clean ZrN(100) surface, ordered monolayer of the thiol C18H38S (R-SH → RS* + ½ H2, R = octadecyl), molecules packed at 4.77 per nm², 1 to a cell | BEEF-vdW on rev-vdW-DF2 geometries (remark: not checked against measurements) | reaction energy per molecule (from the uncoated surface and the gas, negative if favourable): -2.85 eV | work function of the uncoated surface: 2.72 eV
alpha-phase Al2O3 with a clean exposed (0001) plane, ordered monolayer of the thiol C18H38S (R-SH → RS* + H*, R = octadecyl, H* on a surface anion), molecules packed at 5.11 per nm², 1 to a cell | BEEF-vdW on rev-vdW-DF2 geometries (remark: not checked against measurements) | reaction energy per molecule (from the uncoated surface and the gas, negative if favourable): -2.08 eV
clean rutile TiO2(110), ordered monolayer of the thiol C6HF5S (R-SH → RS* + H*, R = pentafluorophenyl, H* on a surface anion), molecules packed at 2.61 per nm², 1 to a cell | r2SCAN+rVV10 on rev-vdW-DF2 geometries (remark: not checked against measurements; sensitive to the slab's thickness) | reaction energy per molecule (from the uncoated surface and the gas, negative if favourable): -1.31 eV
clean NiAl(110) surface, ordered monolayer of the thiol C10H5F17S (R-SH → RS* + ½ H2, R = 1H,1H,2H,2H-perfluorodecyl), molecules packed at 2.89 per nm², 1 to a cell | optB88-vdW on rev-vdW-DF2 geometries (remark: not checked against measurements) | reaction energy per molecule (from the uncoated surface and the gas, negative if favourable): -2.21 eV